unsupported 6-cation-layer ZrO2 (110) slab cleaved from the tetragonal P42/nmc phase, indices w.r.t. 3.6×3.6×5.2 Å cell, O swapped for 2 F on both sides, 2× per side per 26 Å² | r²SCAN+rVV10 (remark: not checked against measurements; it may have no barrier to the lower form; only metastable) | ECoN in cation layer 1 (numbered from the side with the higher vacuum level) 6.8 | ECoN in cation layer 2 (numbered from the side with the higher vacuum level) 6.5 | ECoN in cation layer 3 (numbered from the side with the higher vacuum level) 6.7 | ECoN in cation layer 4 (numbered from the side with the higher vacuum level) 6.4 | ECoN in cation layer 5 (numbered from the side with the higher vacuum level) 6.6 | ECoN in cation layer 6 (numbered from the side with the higher vacuum level) 6.9
vacuum-separated HfO2 (101) slab containing 8 cation planes and constructed from the non-centrosymmetric orthorhombic structure (space group Pca2_1), polar c axis, F⁻ adsorption on the positive face and H⁺ adsorption on the negative face, 1 of each per 36 Å² surface cell | r²SCAN+rVV10 (remark: not checked against measurements) | effective coordination number in cation layer 1, counted from the positively polarized surface 5.2 | effective coordination number in cation layer 2, counted from the positively polarized surface 6.7 | effective coordination number in cation layer 3, counted from the positively polarized surface 6.8 | effective coordination number in cation layer 4, counted from the positively polarized surface 6.7 | effective coordination number in cation layer 5, counted from the positively polarized surface 6.8 | effective coordination number in cation layer 6, counted from the positively polarized surface 6.8
a free-standing (100) film of 8 cation layers cut from tetragonal (P42/nmc) Hf0.5Zr0.5O2, indexed on a 3.6 × 3.6 × 5.2 Å cell, Hf and Zr in alternate planes, at +3% biaxial strain, bare | r²SCAN+rVV10 (remark: not checked against measurements; it may have no barrier to the lower form; only metastable) | cation layer 1 effective coordination number (layers numbered from the surface, mean of top and bottom) 4.8 | cation layer 2 effective coordination number (layers numbered from the surface, mean of top and bottom) 6.0 | cation layer 3 effective coordination number (layers numbered from the surface, mean of top and bottom) 6.85 | cation layer 4 effective coordination number (layers numbered from the surface, mean of top and bottom) 6.4
free-standing (-201) nanosheet of β-Ga2O3 (C2/m) containing 6 layers of cations, Miller indices referred to a 12.2 × 3.0 × 5.8 Å cell, 2×1 surface cell, 2 H2O adsorbed per 45 Å² cell on each surface | r²SCAN+rVV10 (remark: not checked against measurements) | cation layer 1 effective coordination number (layers numbered from the surface, mean of top and bottom) 4.8 | cation layer 2 effective coordination number (layers numbered from the surface, mean of top and bottom) 4.9 | cation layer 3 effective coordination number (layers numbered from the surface, mean of top and bottom) 4.9
unsupported (210) nanosheet of 16 cation layers taken from cubic rock-salt MgO (Fm-3m), 2×1 lateral supercell (A = 39 Å²), top and bottom surfaces each carrying 4 H2O | r²SCAN+rVV10 (remark: not checked against measurements) | cation layer 1 effective coordination number (layers numbered from the surface, mean of top and bottom) 5.9 | cation layer 2 effective coordination number (layers numbered from the surface, mean of top and bottom) 5.9 | cation layer 3 effective coordination number (layers numbered from the surface, mean of top and bottom) 6.0 | cation layer 4 effective coordination number (layers numbered from the surface, mean of top and bottom) 6.0 | cation layer 5 effective coordination number (layers numbered from the surface, mean of top and bottom) 6.0 | cation layer 6 effective coordination number (layers numbered from the surface, mean of top and bottom) 6.0
a free-standing (010) film of 5 cation layers cut from brookite (Pbca) TiO2, indexed on a 9.2 × 5.4 × 5.1 Å cell, bare | r²SCAN+rVV10 (remark: not checked against measurements) | cation layer 1 effective coordination number (layers numbered from the surface, mean of top and bottom) 4.5 | cation layer 2 effective coordination number (layers numbered from the surface, mean of top and bottom) 5.5 | cation layer 3 effective coordination number (layers numbered from the surface, mean of top and bottom) 5.6
free-standing (10-10) film of 3 cation layers cut from hexagonal (P-3m1) La2O3, indices based on a 3.9 × 3.9 × 6.1 Å unit cell, bare surfaces | r²SCAN+rVV10 (remark: not checked against measurements) | cation layer 1 effective coordination number (layers numbered from the surface, mean of top and bottom) 4.5 | cation layer 2 effective coordination number (layers numbered from the surface, mean of top and bottom) 6.0
free-standing (110) film of 3 cation layers cut from zinc blende (F-43m) AlN, indices based on a 4.4 × 4.4 × 4.4 Å unit cell, bare surfaces | r²SCAN+rVV10 (remark: not checked against measurements) | cation layer 1 effective coordination number (layers numbered from the surface, mean of top and bottom) 2.9 | cation layer 2 effective coordination number (layers numbered from the surface, mean of top and bottom) 4.0
self-standing CeO2(110) film of 8 cationic layers derived from the bulk Fm-3m fluorite structure, NH groups replacing surface oxygen one for one, 2 per 42 Å² on each face | r²SCAN+rVV10 (remark: not checked against measurements) | cation layer 1 effective coordination number (layers numbered from the surface, mean of top and bottom) 6.0 | cation layer 2 effective coordination number (layers numbered from the surface, mean of top and bottom) 7.9 | cation layer 3 effective coordination number (layers numbered from the surface, mean of top and bottom) 8.0 | cation layer 4 effective coordination number (layers numbered from the surface, mean of top and bottom) 8.0
(11-20) slab in vacuum with 10 cation layers cleaved from bulk wurtzite ZnO (space group P6_3mc), 29 Å² surface cell, 1 NH3 added to each of the top and bottom faces | r²SCAN+rVV10 (remark: not checked against measurements) | cation layer 1 effective coordination number (layers numbered from the surface, mean of top and bottom) 3.5 | cation layer 2 effective coordination number (layers numbered from the surface, mean of top and bottom) 4.0 | cation layer 3 effective coordination number (layers numbered from the surface, mean of top and bottom) 4.0 | cation layer 4 effective coordination number (layers numbered from the surface, mean of top and bottom) 4.0 | cation layer 5 effective coordination number (layers numbered from the surface, mean of top and bottom) 4.0